DFT results

| Compound | Symmetry | Case | Functional | Remark | Result |
|---|---|---|---|---|---|
| Ta6Au7C4 | R-3m | (0001) surface | r2SCAN | on (0001), next to Au | barrier to splitting gaseous H2O in r2SCAN 1.32 eV; barrier to splitting adsorbed H2O in r2SCAN 1.67 eV; transition-state energy for splitting H2O in r2SCAN 1.32 eV; energy of H2O's fragments side by side in r2SCAN 1.01 eV |
| CaBi12BeTe21 | R3 | (0001) surface | r2SCAN | on the first side of (0001), O next to Be, H to Te | barrier to splitting gaseous H2O in r2SCAN 0.50 eV; barrier to splitting adsorbed H2O in r2SCAN 0.96 eV; transition-state energy for splitting H2O in r2SCAN 0.5 eV; energy of H2O's fragments side by side in r2SCAN 0.03 eV |
| tetragonal TiSiS | P4/nmm | (001) surface plane | r2SCAN | on (001), O next to Ti, H to S | barrier to splitting gaseous H2O in r2SCAN 0.89 eV; barrier to splitting adsorbed H2O in r2SCAN 1.33 eV; transition-state energy for splitting H2O in r2SCAN 0.89 eV; energy of H2O's fragments side by side in r2SCAN 0.78 eV |
| tetragonal GaReW$_{3}$ | P4/nmm | (001) surface plane | r2SCAN | on (001), next to Ga | barrier to splitting gaseous H2O in r2SCAN 0.09 eV; barrier to splitting adsorbed H2O in r2SCAN 0.51 eV; transition-state energy for splitting H2O in r2SCAN 0.09 eV; energy of H2O's fragments side by side in r2SCAN -1.04 eV |
| tetragonal Ti$_{2}$MgN$_{2}$ | P4/nmm | (001) surface plane | r2SCAN | on (001), nearest to Mg | barrier to splitting gaseous H2O in r2SCAN 0.01 eV; barrier to splitting adsorbed H2O in r2SCAN 0.48 eV; transition-state energy for splitting H2O in r2SCAN 0.01 eV |
| monoclinic AlZn$_{3}$CuPt$_{10}$Ni$_{5}$ | Pm | (11$\bar{3}$) surface plane | r2SCAN | on the first side of (11−3), with the saddle 0.14 eV below the gas | barrier to splitting gaseous H2O in r2SCAN 0.00 eV |
| trigonal Au$_{5}$Ta$_{6}$C$_{4}$ | P$\bar{3}$m1 | (0001) surface plane | r2SCAN | on (0001), nearest to Au | barrier to splitting gaseous H2O in r2SCAN 1.31 eV; barrier to splitting adsorbed H2O in r2SCAN 1.62 eV; transition-state energy for splitting H2O in r2SCAN 1.31 eV |
| tetragonal SnZn$_{2}$Ru$_{4}$Ge | P4/mmm | (112) surface plane | r2SCAN | on (112), next to Ru | barrier to splitting gaseous H2O in r2SCAN 0.22 eV; barrier to splitting adsorbed H2O in r2SCAN 0.68 eV; transition-state energy for splitting H2O in r2SCAN 0.22 eV |
| Ni2Cu49Ge6 | Cm | (001) surface | r2SCAN | on the NiCuGe side of (001), next to Cu and Ni | barrier to splitting gaseous H2O in r2SCAN 0.06 eV; barrier to splitting adsorbed H2O in r2SCAN 0.68 eV; transition-state energy for splitting H2O in r2SCAN 0.06 eV; energy of H2O's fragments side by side in r2SCAN -1.06 eV |
| trigonal Ni$_{2}$LiGe$_{2}$ | P$\bar{3}$m1 | (11$\bar{2}$0) surface plane | r2SCAN | on (11−20), with the saddle 0.27 eV below the gas | barrier to splitting gaseous H2O in r2SCAN 0.00 eV |
| orthorhombic NbTaBC | Cmcm | (010) surface plane | r2SCAN | on (010), O next to Ta, H to B and Ta | barrier to splitting gaseous H2O in r2SCAN 0.27 eV; barrier to splitting adsorbed H2O in r2SCAN 0.90 eV; transition-state energy for splitting H2O in r2SCAN 0.27 eV; energy of H2O's fragments side by side in r2SCAN -0.48 eV |
| monoclinic NbTa$_{3}$GeC$_{3}$S | C2/m | (100) surface plane | r2SCAN | on (100), next to Ge | barrier to splitting gaseous H2O in r2SCAN 0.53 eV; barrier to splitting adsorbed H2O in r2SCAN 0.67 eV; transition-state energy for splitting H2O in r2SCAN 0.53 eV; energy of H2O's fragments side by side in r2SCAN -0.16 eV |